| formula | system | functional | result |
|---|---|---|---|
| hydroxylated α-cristobalite SiO2(101) with 4.9 single silanols per nm² | reaction O-Hf(C5H5)(NMe2)2* + NH3 → O-Hf(C5H5)(NH2)(NMe2)* + HNMe2 (co-reactant's ligand exchange; following O-H* + HfCp(NMe2)3 → O-Hf(C5H5)(NMe2)2* + HNMe2; the grafted Hf is bonded to one O of the surface), 1.63 nm² slab cell | r2SCAN+rVV10 | zero-point correction to the activation barrier (from the adsorbed state) -0.12 eV; zero-point correction to the transition-state energy (relative to the separated reactants) -0.02 eV; zero-point correction to the adsorption energy before reaction 0.10 eV |
| H-passivated Si(001)-(2×1) with rebonded SB step edges | reaction BCl3(g) + H* → BCl2* + HCl(g) (exchange with a surface group; the two bonds swap partners) at a surface Si atom that is rebonded to a step, 4.73 nm² slab cell | r2SCAN+rVV10 | zero-point correction to the activation barrier (from the adsorbed state) -0.08 eV; zero-point correction to the transition-state energy (relative to the separated reactants) -0.06 eV; zero-point correction to the adsorption energy before reaction 0.01 eV; zero-point correction to the reaction energy (from the separated reactants to the separated products) -0.05 eV |